First-principles data

LDA predicts that Y4CoRhPd in P2/m has a calculated VBM–CBM gap of 0.00 eV.
PBEsol predicts that RhSbS in Pmn21, orthorhombic (-0.75% [100] uniaxial strain) has a calculated VBM–CBM gap of 0.00 eV.
HSE06+D3(BJ) gives C4N4O4Si in P21/c, monoclinic a calculated VBM–CBM gap of 7.32 eV.
HSE06 predicts that CoWSb2 in P63/mmc has a calculated VBM–CBM gap of 0.00 eV.